Computed values

* CrNbO₄ in I4₁md: r2SCAN+U ΔE_f -2.75 eV/atom
* VFeCoGe in F-43m: r2SCAN ΔE_f -0.18 eV/atom